First-principles data

Calculations on Co1 Ru1 Si3 V1 [R3m] (biaxial ε∥ = -1%, (0001) plane) with N12 yield a N(E) within ~0.2 eV of EF of 0.666 states/eV per atom, an E(ε) − E(0) of 2.219 meV atom⁻¹ and an average in-plane normal stress (+ tensile, − compressive) of -2.795 GPa.
With r2SCAN+D3(BJ), we obtain for vanadium diselenide (VSe2) [R3m] a lattice parameter along the a axis of 3.330 angstrom, a c of 19.02 angstrom, a ρ_calc of 5.699 g/cm³, an avg. NN distance rNN of 2.487 angstrom, a shortest bond length from V to its first coordination sphere of 2.486 angstrom and a distance from vanadium to the furthest atom in its first coordination sphere of 2.490 angstrom.
With PBEsol+DMFT, we obtain for V4In2CO [P-3m1] a largest paramagnetic-state d-shell local moment at long times of 0.277 μB, a largest instantaneous d-electron local moment of 1.846 μB and a m*/m_band of 1.353.
With DFT-LDA, we obtain for C1 Si6 Sn1 [P3m1] a N(E) within ~0.2 eV of EF of 0.175 states/eV per atom.